Simulation summary

Calculations on Bi-substituted Si<sub>3</sub>Ge (P-4m2, 2.08% of Ge atoms replaced, dopant density 2.5×10²⁰ cm⁻³) (ordered alloy phase, periodic dopants in the neutral charge state, undoped r2SCAN lattice vectors, spin-orbit effects omitted) with DFT-r2SCAN (remark: the same calculation in HSE06 missed its lab check) yield a calculated shift in band-gap energy when the undoped host is given as many electrons, balanced by a uniform positive background charge of 0.000 eV.

Calculations on the reaction Si-H + H2O → Si-OH + H2 of one molecule with one Si-H bond in amorphous hydrogenated silicon carbonitride (a-SiCN:H) containing 39 at.% hydrogen (Si<sub>36</sub>N<sub>22</sub>C<sub>28</sub>H<sub>54</sub> model) (one typical site, r(Si–H) = 1.49 Å, CN of attacked Si = 1 H + 3 C, CN of leaving H = 1 Si) with r²SCAN+rVV10 (remark: this method missed its lab check on reaction energies; the glass is a bond-switching model) yield an E<sub>products</sub> − E<sub>reactants</sub> (free molecule and empty glass as reactants, byproduct removed to the gas phase) of -1.05 eV.

With DFT (LDA), we obtain for wurtzite GaN containing 8.33 at.% erbium relative to total cations (stress-free, Ga<sub>44</sub>Er<sub>4</sub>N<sub>48</sub> SQS supercell, one configuration) (remark: the same calculation in r2SCAN+rVV10 missed its lab check) an optical dielectric constant normal to the c-axis of 5.87 and an optical dielectric constant along the c-axis of 6.04.

Calculations on nitrogen substituting for oxygen in amorphous InGaZnO<sub>4</sub> (original O-site coordination: 1 Ga + 3 In at 2.02, 2.11, 2.16 and 2.29 Å, respectively) with HSE06 (relaxed in HSE06) (remark: a learned potential made the glass; not checked against measurements, and a related check on crystals missed; the RPA puts such levels lower in energy; one site in one model; includes a lasting rearrangement of the glass) yield a charge-state transition level (+/-) under the CBM of 0.99 eV.

Calculations on Ta at the Cu(111)/TaN(0001) coincidence interface with N-terminated WC-type TaN (Γ = 1/0.66 atoms/nm², 4:3 interface supercell, twisted by 30°, TaN lattice strained -0.6% and -0.6%) with DFT-PBEsol (remark: the same calculation in r2SCAN missed its lab check; an idealized interface, with no sites tried inside the TaN; the two sides sheared, so it depends on the coverage; the fracture surfaces are metastable) yield a solute-induced change in the work of separation per solute atom in the Rice-Wang model, solute on the Cu side after fracture (negative = embrittling) of 2.92 eV.

Calculations on a parallel bilayer of HfSe2 on GaSe midway between AbbA BcA and AbbA CaB stacking (site order bottom to top, uppercase = anion, coherently strained layers) with DFT (LDA) (remark: not checked against measurements) yield a stacking energy relative to AbbA BcA of 24.02 meV per unit cell, a perpendicular distance between facing atomic planes of neighbouring layers of 3.140 Å and a potential step ΔV (upper minus lower vacuum) of -61.1 mV.

Calculations on a substitutional Be impurity at the In site (Be<sub>In</sub>) in c-In<sub>2</sub>O<sub>3</sub> (Be displaced from the C2 In site on relaxation, q = -1, without phonon-carrier scattering, 1×10²⁰ defects/cm³) with r²SCAN + T-matrix and Boltzmann transport (remark: this method missed its lab check on dopants that give free carriers; the defect's scattering is probably a little low) yield a lattice thermal conductivity at 300 K with defect scattering from force-constant changes only of 10.8 W/m·K.

With scalar-relativistic LDA, we obtain for an isolated neutral Kr–Ir atom pair (spin-polarized (unrestricted), lowest state found) (remark: unlike r2SCAN's) a number of unpaired electrons (n<sub>α</sub> − n<sub>β</sub>) at r = 2.4 Å of 1.

With r²SCAN with spin–orbit coupling, we obtain for Ag2 Sr3 in R-3, #148 (structure optimized with r2SCAN) a ballistic-limit conductance per cross-sectional area, current crossing the (0001) plane of 0.266 ×10¹⁵ S/m², a ballistic-limit conductance per cross-sectional area, current crossing the (10-10) plane of 0.218 ×10¹⁵ S/m², a ballistic-limit conductance per cross-sectional area, current crossing the (11-20) plane of 0.220 ×10¹⁵ S/m² and a ballistic-limit conductance per cross-sectional area, current crossing the (10-11) plane of 0.232 ×10¹⁵ S/m².

Calculations on the aqueous equilibrium [Ce(NH2OH)(H2O)7]³⁺ ⇌ [Ce(NH2O)(H2O)6]²⁺ + H2O + H⁺ (ligand, in any protonation state: hydroxylamine) with PBE0-D3(BJ)/SMD//B3LYP-D4 with 12 explicit outer waters (remark: the same calculation in ωB97M-V/SMD missed its lab check; the method's mean absolute error on like measurements is 2.2 log units) yield an acid ionization constant (pK_a) at 25 °C of 4.3.

Calculations on H transfer from H<sub>2</sub>O<sub>2</sub>* to iPr-amd* to form HiPr-amd* and OOH* on Cu(111) (HiPr-amd: N,N'-diisopropylacetamidine, iPr-amd: N,N'-diisopropylacetamidinate) with harmonic transition-state theory on r²SCAN+rVV10//rev-vdW-DF2 (remark: the same calculation in rev-vdW-DF2 missed its lab check on barriers) yield a base-10 logarithm of the per-site forward rate constant in s⁻¹ at 200 °C and unit coverages of 11.4, a base-10 logarithm of the per-site forward rate constant in s⁻¹ at 300 °C and unit coverages of 11.3, a base-10 logarithm of the per-site forward rate constant in s⁻¹ at 400 °C and unit coverages of 11.2 and a 300 °C reverse rate constant per site at unit coverages, log10(k/s⁻¹) of 9.6.

With r²SCAN on HSE06 geometries, we obtain for an O self-interstitial (O<sub>i</sub>) in m-HfO<sub>2</sub> (charge -1, spin 1/2, about C1 symmetry, nucleus: Hf with 7 O at 2.05 to 2.25 Å, 3.17 Å from the atom with the most spin) (remark: this charge is never the stable one) a N↑ − N↓ in the atom's Voronoi cell of -0.006 electrons.

With DFT-r2SCAN, we obtain for an O atom (bonded to 1 In, 2 Ga and 1 Zn at 1.91 to 2.14 Å) in amorphous In-Ga-Zn oxide (In:Ga:Zn = 1:2:1) (defect-free, quenched sample 4) (remark: such values missed their lab check; a learned potential made the glass) a ¹⁷O quadrupole coupling C_Q (eQV_zz/h) of -2.71 MHz and a η<sub>Q</sub> of 0.43.

Calculations on the second intermediate in the aqueous cleavage of the Ge-Si bond of Ge(SiH3)(OH)2-SiH3 (a cluster model of SiGe) by OH⁻ with N(CH3)4⁺ (3 further explicit waters, etchant at 1 mol/L, its parts already together, associative path; at this point: with the bond broken and a new group on the center) with ωB97M-V/SMD//B3LYP-D4 yield an IAO atomic charge at the Ge centre of 1.30 e and an IAO-derived partial atomic charge on the Si being displaced of -0.29 e.

With r²SCAN+rVV10, we obtain for erbium-doped tetragonal HfO<sub>2</sub> (space group P42/nmc) with Er on 6.25% of its cation sites and compensating vacancies on 1.56% of its O sites (epitaxial constraint: polar phase (001), biaxial strain -2%, orientation of lowest energy for this phase, 1 SQS, Hf<sub>30</sub>Er<sub>2</sub>O<sub>63</sub>) (remark: this method missed its lab check) a mean static relative permittivity at constant strain of 38.3, a clamped out-of-plane static dielectric constant with the c axis lying in the film plane of 48.5, a lowest principal clamped static permittivity ε^S of 19.7, a second-largest principal static permittivity at constant strain of 40.3 and a largest eigenvalue of the static dielectric tensor at fixed strain of 54.9.

Calculations on an Al interstitial (Al<sub>i</sub>) in Si (charge +2, spin 1/2, about Td symmetry, nucleus: Si with 4 Si at 2.35 to 2.36 Å, 8.18 Å from the atom with the most spin, mean of 12 alike) with DFT-HSE06 (remark: the isotropic part lacks core polarization) yield a ²⁹Si isotropic hf coupling (A<sub>xx</sub> + A<sub>yy</sub> + A<sub>zz</sub>)/3 of -2.46 MHz and an A<sub>dip</sub>(²⁹Si) (A∥ = A<sub>iso</sub> + 2A_dip) of -0.15 MHz.

With ωB97M-V//ωB97X-D3(BJ), we obtain for the gas-phase dissociative ionization e⁻ + Rh(thd)(CO) → Rh(CO)⁺ + thd + 2 e⁻ (thd: 2,2,6,6-tetramethyl-3,5-heptanedionato) (remark: not checked against measurements) a thermochemical threshold at 0 K of 11.10 eV.

With CCSD(T)//ωB97X-D3(BJ), we obtain for gaseous SeHEt (name: ethylhydridoselenium) (remark: not checked against measurements) an IP_ad of 8.82 eV.

Calculations on missing N atom near the interface of an Al<sub>2</sub>O<sub>3</sub> film on GaN(0001) (GaN (000-1) N-face against Al<sub>2</sub>O<sub>3</sub>, interface 2, 3.5 Å into GaN, site bonded to 4 Ga) with TASK (remark: one site in one model; a metastable level in HSE06; the same calculation in HSE06 missed its lab check) yield a +2/+1 trap level above the GaN valence band edge of 0.00 eV, a +1/0 trap level above the GaN valence band edge of 2.65 eV and a 0/-1 trap level above the GaN valence band edge of 2.64 eV.

With scalar-relativistic Hartree-Fock, we obtain for an isolated neutral Zn–Te atom pair (lowest-energy electronic solution found, head-on encounter, energy as E<sub>CM</sub>) (remark: not checked against measurements) a classical turning point at 1 eV of 2.120 Å, a classical turning point at 3 eV of 1.911 Å, a classical turning point at 10 eV of 1.649 Å, a classical turning point at 30 eV of 1.389 Å, a classical turning point at 100 eV of 1.112 Å and a classical turning point at 300 eV of 0.884 Å.

With B3LYP-D4/C-PCM with no outer waters, we obtain for the aqueous NO<sub>2</sub>⁻ ion (singlet; ligand, in any protonation state: nitrite) a maximum harmonic frequency ω<sub>max</sub> of 1383 1/cm.

With transition-state theory on HSE06-D3(BJ)//r²SCAN+rVV10, we obtain for the reaction [C2H3O2]* + Hf(NEtMe)4 → NEtMe* + [C2H3O2]Hf(NEtMe)3 (Hf(NEtMe)4 = tetrakis(ethylmethylamido)hafnium) at a full inhibitor layer of acetic acid (bound by AcOH + NH2* → C2H3O2* + NH3; 4.3 per nm²) on non-crystalline Si<sub>3</sub>N<sub>4</sub> with 4.3 surface NH<sub>2</sub> and 4.3 surface NH per square nanometer (A = 1.16 nm², P = 10 Pa) (remark: not checked against measurements; crowded by its periodic images; from a constrained structure, not a true saddle; its edge-sharing tetrahedra may be unusually reactive; one patch of a glass that a learned potential made; the slab has a lower form; with estimated vibrations) a log10 of the net rate per site in s⁻¹ at 150 °C, ignoring competing reactions of -31.5, a log10 of the net rate per site in s⁻¹ at 250 °C, ignoring competing reactions of -26.8 and a log10 of the net rate per site in s⁻¹ at 350 °C, ignoring competing reactions of -23.6.

Calculations on a surface O atom (bonded to H and 2 Zn; accepting an H bond from O; 0.1 Å above the adsorbate-free surface's top heavy atom) beside reacted EtOH (split into C2H5O (on Zn) and H (on O)) on hydroxylated wurtzite ZnO(0001) (5.6 bridging OH/nm²) (adsorbed at a surface density of 0.92 × 10¹⁴ per cm²) with r²SCAN ΔSCF on r²SCAN+rVV10 geometries (remark: the slab has an unscreened polarization field; the slab's own field lowers the top's lines by roughly 0.2 eV against the substrate's; other products may be lower) yield an E<sub>B</sub>(O 1s) (adsorbate-free surface E<sub>vac</sub> = 0, calibrated to one experimental line) of 534.71 eV, an O 1s chemical shift referenced to the substrate's own O 1s line of 1.43 eV and an initial-state contribution to the O 1s core-level shift relative to the substrate peak of 0.36 eV.

Calculations on an H atom (neighbours Zn at 1.58 Å (which has 3 O), Zn at 1.68 Å (4 O); nearest O at 2.51 and 2.51 Å) at an O vacancy holding two H (charge 0; as two H on metals; the missing O was bonded to 1 Ga and 3 Zn; nearest metals Ga at 1.9 Å, Zn at 2.0 Å, Zn at 2.0 Å, Zn at 2.3 Å and Ga at 3.4 Å) in amorphous mixed oxide of indium, gallium and zinc in the atomic proportions 1:3:6 with LAK on r²SCAN geometries (remark: such values missed their lab check, which had only other elements; a learned potential made the glass) yield a NQCC C_Q for ²H of 0.071 MHz and a η<sub>Q</sub> of 0.48.